Computed values

Q: What does GGA-PBE give for Hf2Nb2C2PN in I4/mmm?
A: The DOS near EF (about ±0.4 eV) is 0.408 states/eV per atom.